First-principles data

| compound | space group | system | theory | result |
|---|---|---|---|---|
| TaReSe4 | P-6m2 | - | DFT (PBEsol) | electronic density of states near the Fermi level (within about 0.2 eV) 0.769 states/eV per atom; maximum atom-resolved spin moment 0.000 Bohr magnetons |
| LiAg7O4 | #12 | +3% (100) biaxial strain | revPBE | calculated energy gap 0.3 eV |